Crystal & Space group & Case & Theory & Vibrational energy ħω of Ar in the fixed host (lowest of three modes) [meV] & Vibrational energy ħω of Ar in the fixed host (middle of three modes) [meV] & Vibrational energy ħω of Ar in the fixed host (highest of three modes) [meV] \\
\hline
AuAl$_2$ & Fm$\bar{3}$m, no. 225 & bound Ar–vacancy pair, with the vacancy on the Au site,, argon with 8 Al in its first coordination shell & r²SCAN & 16 & 16 & 18 \\